{"formula": "tetragonal PbAgOBr", "sg": "P4/nmm", "case": "at 1 GPa", "xc": "r2SCAN+rVV10", "computed smallest direct gap [eV]": 0.717}
{"formula": "orthorhombic InAlAu₂S₄", "sg": "P222₁", "xc": "PBEsol", "computed smallest direct gap [eV]": 0.735}
{"formula": "rhombohedral CS₁₄", "sg": "R3̄m", "case": "at 4.5 GPa", "xc": "r2SCAN0", "computed smallest direct gap [eV]": 4.116}
{"formula": "cubic Hg₃SnS₄", "sg": "P4̄3m", "case": "+2% biaxial strain in the (001) plane, other dimensions held", "xc": "GW (G₀W₀@r2SCAN)", "computed smallest direct gap [eV]": 1.614}
{"formula": "monoclinic Mn₂CaCs₂Te₄", "sg": "C2/m", "xc": "HSE06", "computed smallest direct gap [eV]": 2.933, "largest spin moment on one atom [μB]": 4.436}
{"formula": "C10H10Cl2CdN6O2", "sg": "P-1", "xc": "GW (G₀W₀@r2SCAN)", "computed smallest direct gap [eV]": 5.330}
{"formula": "monoclinic PbGeSi₄N₈", "sg": "Pm", "xc": "r2SCAN", "computed smallest direct gap [eV]": 2.078}
{"formula": "tetragonal Zn₃Cd₂Te₅", "sg": "I4̄m2", "lab value": "Cd0.4Zn0.6Te (alloy, zinc blende, F-43m): optical gap 1.7 eV (film, direct; thermally evaporated, annealed at 400 C in Ar, UV-VIS-NIR spectroscopy)", "xc": "r2SCANh", "computed smallest direct gap [eV]": 1.942}